{"compound": "twofold-coordinated N with a dangling bond (bonded to two Si) near Si₃N₄/Al₀.₂₅Ga₀.₇₅N interfaces on polar Al₀.₂₅Ga₀.₇₅N faces", "system": "4.8 Å into the amorphous Si3N4 from interface 2, the N face, (000-1), of Al0.25Ga0.75N against Si3N4, total charge 0, reaction: N-H → bare N + H on a nearby anion", "method": "HISS", "remark": "one path at one site in one model; not checked against measurements", "energy of the initial state relative to the neutral passivated site alone [eV]": 0.23, "energy of the transition state relative to the neutral passivated site alone [eV]": 0.51, "energy of the final state relative to the neutral passivated site alone [eV]": 0.02}